- Sc2Mg2N2SO (#139): r2SCAN meta-GGA orientationally averaged effective hole mass (harmonic average) 0.372 mₑ, highest Gamma-point phonon wavenumber of the calculated cell 570.3 cm⁻¹
- TiCu4Te2S2 (#42): DFT (PBEsol) (remark: doubtful) orientationally averaged effective hole mass (harmonic average) 0.950 mₑ
- ZnSr2SbAs (#36): r2SCAN meta-GGA orientationally averaged effective hole mass (harmonic average) 0.212 mₑ
- CsAg2Br3 (Immm): WC orientationally averaged effective hole mass (harmonic average) 0.737 mₑ
- Cd3As2O8 (#2): r2SCAN meta-GGA orientationally averaged effective hole mass (harmonic average) 1.694 mₑ
- NaRb5C2O6F2 (#6): DFT (PBEsol) (remark: doubtful) orientationally averaged effective hole mass (harmonic average) 5.160 mₑ
- MgPb3Se2Te2 (#160): DFT (PBEsol) orientationally averaged effective hole mass (harmonic average) 0.145 mₑ, G_VRH 25.38 GPa, VRH Young's modulus 65.19 GPa, C11 80.33 GPa, C12 31.73 GPa
- LuLaCdSiO6 (#146): r2SCAN+D4 orientationally averaged effective hole mass (harmonic average) 2.345 mₑ
- NaKSe (#129): DFT-LDA (remark: doubtful) orientationally averaged effective hole mass (harmonic average) 1.153 mₑ
- Zn5Se2Te3 (R3m): DFT (PBEsol) orientationally averaged effective hole mass (harmonic average) 0.202 mₑ, G_VRH 25.33 GPa, VRH Young's modulus 65.88 GPa, C11 94.31 GPa, C12 37.74 GPa
- CdCs2SeS (#46): r2SCAN+D3(BJ)-ATM orientationally averaged effective hole mass (harmonic average) 1.776 mₑ, Cs2CdS2–Cs2CdSe2 mixing energy (Ibam endmembers as reference) 3.204 meV/atom
- Au2BeSiTe4 (#82): DFT (PBEsol) (remark: doubtful: the gap is so narrow that the bands may be inverted) orientationally averaged effective hole mass (harmonic average) 0.070 mₑ
- RbKAgSb (Ama2): rev-vdW-DF2 (remark: doubtful) orientationally averaged effective hole mass (harmonic average) 1.704 mₑ
- Li4TeSeS4 (#12): r2SCAN meta-GGA orientationally averaged effective hole mass (harmonic average) 0.972 mₑ
- Al2BPAs2 (#156): DFT-LDA orientationally averaged effective hole mass (harmonic average) 0.251 mₑ
- AlGaIn3P5 (#44): DFT (PBEsol) orientationally averaged effective hole mass (harmonic average) 0.191 mₑ, G_VRH 37.49 GPa, VRH Young's modulus 96.17 GPa, Hill-averaged Poisson ratio 0.283, empirical Vickers hardness estimate 5.661 GPa